First-principles data

Q: What does DFT-HSE06 give for Cd on In's site in bixbyite In2O3 in Ia-3 (charge 0, spin 1/2, on the In site with 6 O at a mean 2.19 Å, about C2 symmetry, nucleus: In with 6 O at 2.13 to 2.24 Å, 2.24 Å from the atom with the most spin, mean of 2 alike) (remark: the sign means little, as η is near 1)?
A: The indium-115 quadrupole coupling constant eQV_zz/h is 98.9 MHz and the asymmetry of the EFG tensor is 0.98.